Computed values

r2SCAN run on an O vacancy in amorphous InGaZnO4 (cooled at 3 K/ps), mean over O sites bonded to 1 In + 2 Ga + 1 Zn (remark: a learned potential made the glass; not checked against measurements) finished: energy relative to the average O site, charge +2 = -0.20 eV